- Fr<sub>2</sub>HgF<sub>2</sub>Cl<sub>2</sub> (I4/mmm, no. 139), (100) slab, 12.4 Å film: DFT-HSE06 ionization potential (IP) 6.33 eV
- AcSCl (F-43m), (110) surface, 7.4 Å film: r2SCAN+rVV10 ionization potential (IP) 4.92 eV
- barium magnesium sulfide BaMgS<sub>2</sub>, (001)-oriented film, about 9 Å thick (on the ordered crystal's own axes), with Pb for the outermost Ba: WC ionization potential (IP) 5.36 eV
- MgPbSnSe3 (P3m1), (11-20) surface, 6.2 Å film: DFT-r2SCAN ionization potential (IP) 4.67 eV
- ordered ZnSe<sub>0.5</sub>Te<sub>0.5</sub> (I-42d, no. 122), (110) slab, 10.4 Å film: DFT-HSE06 ionization potential (IP) 5.99 eV
- Bi3SbSe6 (P21/m), (010) surface, 4.1 Å film: HSE12s ionization potential (IP) 5.76 eV
- CdSnSCl2 (Cmcm), freestanding sheet, 1 layer: TASK ionization potential (IP) 6.49 eV
- In<sub>4</sub>NP<sub>3</sub> (P3m1, no. 156), (11-20) slab, 4.0 Å film: BEEF-vdW ionization potential (IP) 5.61 eV
- Sr5S4Se (C2/m), (100) surface, 12.3 Å film: TM ionization potential (IP) 3.46 eV
- AsSeCl, neutral Cl-site vacancy in a sheet, 36-atom cell: DFT-PBEsol (remark: doubtful) ionization potential (IP) 5.17 eV
- KGeNO (Pca2<sub>1</sub>, no. 29), (100) slab, 8.6 Å film: HISS+SOC ionization potential (IP) 5.93 eV
- ordered PbSe<sub>0.5</sub>Te<sub>0.5</sub> (I4<sub>1</sub>/amd, no. 141), (110) slab, 8.9 Å film: DFT-PBEsol ionization potential (IP) 4.75 eV
- cadmium(II) sulfide (P4<sub>2</sub>/mnm, no. 136), (100) slab, 10.6 Å film: HISS ionization potential (IP) 6.89 eV [lab value: CdS (P63mc): ionisation energy = 7.21 eV]
- potassium copper telluride KCuTe, (11-20)-oriented film, about 11 Å thick (on the ordered crystal's own axes): TASK ionization potential (IP) 3.68 eV
- Li<sub>2</sub>SeI<sub>6</sub> (R-3, no. 148), free-standing 2D crystal, 1 layer: r2SCAN+D4 ionization potential (IP) 6.61 eV
- Na2LiCoH6 (P-3m1), (11-20) surface, 7.5 Å film: DFT-PBEsol ionization potential (IP) 4.20 eV
- Ba2HfS2Se2 (I4/mmm), (100) surface, 9.8 Å film: DFT-HSE06 ionization potential (IP) 5.01 eV
- Li2TlAsI6 (R-3), (11-20) surface, 10.8 Å film: DFT (LDA) ionization potential (IP) 6.38 eV
- CdHg<sub>2</sub>SeTe<sub>2</sub> (Cmc2<sub>1</sub>, no. 36), (100) slab, 20.2 Å film: DFT-HSE06 ionization potential (IP) 5.60 eV
- rubidium thallium sulfide RbTlS (C2/m, no. 12), (110) slab, 12.6 Å film: DFT-HSE06 ionization potential (IP) 3.98 eV
- sodium mercury selenide Na<sub>2</sub>HgSe<sub>2</sub> (I4/mmm, no. 139), (100) slab, 10.6 Å film: DFT-HSE06 ionization potential (IP) 4.47 eV
- NaO<sub>4</sub>I (C2/c, no. 15), (001) slab, 5.9 Å film: DFT-PBEsol ionization potential (IP) 8.20 eV
- NaTl2CrCl6 (P-3m1), (11-20) surface, 13.8 Å film: DFT-HSE06 ionization potential (IP) 7.76 eV
- potassium platinum antimonide K<sub>2</sub>PtSb<sub>2</sub> (Cmcm, no. 63), (100) slab, 13.8 Å film: r2SCAN+D3(BJ)-ATM ionization potential (IP) 2.87 eV
- Pt<sub>3</sub>TeS<sub>2</sub>Se<sub>3</sub> (Cm, no. 8), free-standing 2D crystal, 3 layers: BEEF-vdW (remark: doubtful) ionization potential (IP) 4.88 eV
- zinc telluride (Pmmn, no. 59), (010) slab, 13.2 Å film: DFT-HSE06 ionization potential (IP) 5.60 eV [lab value: ZnTe (F-43m): ionisation energy = 5.79 eV]
- MgTiO3 (P-1), (010) surface, 9.7 Å film: r2SCAN+D3(BJ) ionization potential (IP) 7.56 eV
- In<sub>2</sub>Al<sub>3</sub>P<sub>2</sub>As<sub>3</sub> (C2, no. 5), (100) slab, 9.1 Å film: DFT-r2SCAN ionization potential (IP) 4.83 eV
- HgB<sub>2</sub>C<sub>8</sub>N<sub>8</sub> (P-3m1, no. 164), free-standing 2D crystal, 2 layers: HSE12+SOC ionization potential (IP) 10.97 eV
- WTe2, sheet: HLE17 ionization potential (IP) 5.85 eV
- francium rubidium hydride FrRb<sub>4</sub>H<sub>5</sub> (Immm, no. 71), (100) slab, 4.2 Å film: DFT-r2SCAN ionization potential (IP) 3.34 eV
- ordered CsCl<sub>0.75</sub>Br<sub>0.25</sub> (I4/mmm, no. 139), (100) slab, 3.5 Å film: HLE17 ionization potential (IP) 6.65 eV